At the r²SCAN level, monoclinic Pt₃FeKO₈ (Cm) shows a K 3p PDOS per atom integrated over occupied states of 6.0, a centre of gravity of the occupied K 3p states with respect to the top of the valence band of -13.22 eV, a Fe 3d PDOS per atom integrated over occupied states of 5.7, a centre of gravity of the occupied Fe 3d states with respect to the top of the valence band of -4.33 eV, a Pt 5d PDOS per atom integrated over occupied states of 7.6 and a centre of gravity of the occupied Pt 5d states with respect to the top of the valence band of -4.17 eV.

At the r2SCAN+rVV10 level, orthorhombic C₂H₈Br₂CdN₄S₂ (Pnma) shows a Cd 4d PDOS per atom integrated over occupied states of 10, a centre of gravity of the occupied Cd 4d states with respect to the top of the valence band of -7.28 eV, a C 2p PDOS per atom integrated over occupied states of 1.9, a centre of gravity of the occupied C 2p states with respect to the top of the valence band of -6.00 eV, a N 2p PDOS per atom integrated over occupied states of 4.0 and a centre of gravity of the occupied N 2p states with respect to the top of the valence band of -5.80 eV.

At the r²SCAN level, α-V₂Sr₂O₇ (P1̄) shows a V 3d PDOS per atom integrated over occupied states of 3.0, a centre of gravity of the occupied V 3d states with respect to the top of the valence band of -2.85 eV, an O 2p PDOS per atom integrated over occupied states of 4.9 and a centre of gravity of the occupied O 2p states with respect to the top of the valence band of -1.80 eV.

At the r2SCAN+U+rVV10 level, Cr3SCl7 (P3m1) shows a Cr 3d PDOS per atom integrated over occupied states of 4.5, a centre of gravity of the occupied Cr 3d states with respect to the top of the valence band of -2.24 eV, a S 3p PDOS per atom integrated over occupied states of 4.5, a centre of gravity of the occupied S 3p states with respect to the top of the valence band of -1.79 eV, a Cl 3p PDOS per atom integrated over occupied states of 5.4 and a centre of gravity of the occupied Cl 3p states with respect to the top of the valence band of -2.61 eV.

According to r²SCAN, orthorhombic Pt₂Ca₂As (Immm) has a Pt 5d PDOS per atom integrated over occupied states of 9.3, a barycentre of the filled part of the Pt 5d band referenced to the Fermi energy of -3.31 eV, an As 4s PDOS per atom integrated over occupied states of 1.8, a barycentre of the filled part of the As 4s band referenced to the Fermi energy of -11.32 eV, an As 4p PDOS per atom integrated over occupied states of 4.2 and a barycentre of the filled part of the As 4p band referenced to the Fermi energy of -3.59 eV.

According to r2SCAN+U, K2UTaO6 (Fm-3m) has a Ta 5d PDOS per atom integrated over occupied states of 2.3, a centre of gravity of the occupied Ta 5d states with respect to the top of the valence band of -4.21 eV, an O 2p PDOS per atom integrated over occupied states of 4.8 and a centre of gravity of the occupied O 2p states with respect to the top of the valence band of -2.78 eV.

At the r²SCAN level, tetragonal Al₂Cu₄CrTi (P4/mmm) shows an Al 3p PDOS per atom integrated over occupied states of 2.9 and a barycentre of the filled part of the Al 3p band referenced to the Fermi energy of -3.49 eV.

According to r²SCAN, monoclinic Sn₂GaAu₄Sb (P2/m) has an Au 5d PDOS per atom integrated over occupied states of 9.6, a barycentre of the filled part of the Au 5d band referenced to the Fermi energy of -4.89 eV, a Ga 4s PDOS per atom integrated over occupied states of 1.6, a barycentre of the filled part of the Ga 4s band referenced to the Fermi energy of -5.86 eV, a Ga 4p PDOS per atom integrated over occupied states of 2.0 and a barycentre of the filled part of the Ga 4p band referenced to the Fermi energy of -3.77 eV.